{"compound": "wet-etch step in which HCl in water breaks the Sn-O bond of the SnO cluster model Sn(OH)-OSnOH", "system": "3 extra explicit H2O, [preassociated etchant] = 1 M, via initial coordination of the entering group to the metal", "method": "ωB97M-V/SMD//B3LYP-D4", "remark": "this method missed its lab check; no saddle was found, so a constrained structure stands in for it; includes the metal's uptake of water; the metal may hold too few waters; forms with a further bridge, which can be much lower, were left out", "electronic energy of TS2 (Sn-O bond cleavage) relative to the separated reactants [kJ/mol]": -154.1}